Within DFT-PBEsol, intermetallic Nb4Ni3 (P6/mmm, hexagonal) is found to have a minimum optical phonon frequency ω_min at the Γ point (imaginary modes negative) of 118.2 cm⁻¹.
Within DFT-HSE06, ordered AlP0.2Sb0.8 (R3m, rhombohedral) ((0001) plane strained biaxially by +1%) is found to have a computed lowest direct band-gap energy E_dir of 0.897 eV, a hole conductivity effective mass (directional harmonic mean) of 0.222 m_e, a strain-induced change in total energy of 2.172 meV per atom and an average of the two in-plane principal stresses (tension taken as positive) of 1.274 GPa.
Within PET-OMat-S (machine-learned potential), Sn3Ge2SiN8 (R3m) is found to have a cell volume per atom of 12 Å3/atom.
Within DFT-r2SCAN, MnO6PbTe (P312, trigonal) (remark: not the ground state) is found to have a cell volume per atom of 14 Å3/atom.